1. TiMoN2 (space group P-6m2): GGA-PBEsol density of electronic states g(E) within roughly 0.4 eV on either side of the Fermi level 0.336 states/eV per atom
2. Si2CGe (space group P-4m2), substitutional Bi impurity at the Ge site, 25% Bi substitution: r²SCAN density of electronic states g(E) within roughly 0.4 eV on either side of the Fermi level 0.213 states/eV per atom
3. TaMo3S6Se2 (space group Pm): LDA (remark: doubtful: the average over energy may be far from the value at the Fermi level itself, and can even change the other way) density of electronic states g(E) within roughly 0.4 eV on either side of the Fermi level 0.259 states/eV per atom
4. Mg6AuAg (space group P4/mmm), neutral Au vacancy, 32-atom cell: LDA density of electronic states g(E) within roughly 0.4 eV on either side of the Fermi level 0.338 states/eV per atom
5. Mo (space group Im-3m), W on a lattice site, 12.5% W substitution: GGA-PBE density of electronic states g(E) within roughly 0.4 eV on either side of the Fermi level 0.648 states/eV per atom
6. Ni6CuIn5 (space group Pmm2): revPBE density of electronic states g(E) within roughly 0.4 eV on either side of the Fermi level 0.522 states/eV per atom
7. Co9S8 (space group I4/mmm), neutral Co on the S site (4-fold site), periodic cell with 34 atoms: r²SCAN+rVV10 density of electronic states g(E) within roughly 0.4 eV on either side of the Fermi level 0.442 states/eV per atom, spin polarization ratio near the Fermi energy 5.86 %, total spin moment m_s of the cell 5.731 μB, maximum local spin moment 2.157 μB
8. CSi3 (space group P-4m2): GFN1-xTB (tight binding) density of electronic states g(E) within roughly 0.4 eV on either side of the Fermi level 0.104 states/eV per atom
9. ordered Hf0.25Ti0.75N (space group C2/m), substitutional O impurity at the N site (next to 2 Hf and 4 Ti), 12.5% O substitution: r²SCAN density of electronic states g(E) within roughly 0.4 eV on either side of the Fermi level 0.369 states/eV per atom
10. SnSi3CGe3 (space group R3m), neutral Si on the C site, periodic cell with 32 atoms: GGA-PBE density of electronic states g(E) within roughly 0.4 eV on either side of the Fermi level 0.053 states/eV per atom
11. ordered Mg0.5Cd0.5 (space group P3m1), substitutional Li impurity at the Mg site (site 2 of 3), 8.33% Li substitution: LDA density of electronic states g(E) within roughly 0.4 eV on either side of the Fermi level 0.365 states/eV per atom
12. LiCo3Fe3Si3Ge (space group R3m): WC density of electronic states g(E) within roughly 0.4 eV on either side of the Fermi level 0.760 states/eV per atom, spin polarization ratio near the Fermi energy -42.61 %, maximum local spin moment 1.843 μB
13. Ge5As3 (space group Pm-3m), neutral As on the Ge site (next to 6 Ge), periodic cell with 32 atoms: TPSS density of electronic states g(E) within roughly 0.4 eV on either side of the Fermi level 0.427 states/eV per atom
14. HfTaCN (space group P1), substitutional Zr impurity at the Hf site (site 2 of 3), 1/6 substitution: r²SCAN+SOC density of electronic states g(E) within roughly 0.4 eV on either side of the Fermi level 0.236 states/eV per atom
15. TiMoSe4 (space group P-6m2): rev-vdW-DF2 density of electronic states g(E) within roughly 0.4 eV on either side of the Fermi level 0.319 states/eV per atom
16. ThPt2Si2 (space group Immm), -1.2% biaxial strain in the (100) plane: GGA-PBEsol density of electronic states g(E) within roughly 0.4 eV on either side of the Fermi level 0.517 states/eV per atom